GaB2N2As (Fmm2) by rev-vdW-DF2 => electron effective mass 0.35 m_e
C6H6IN (P2_1/m, #11) by r²SCAN-L => calculated band gap 3.64 eV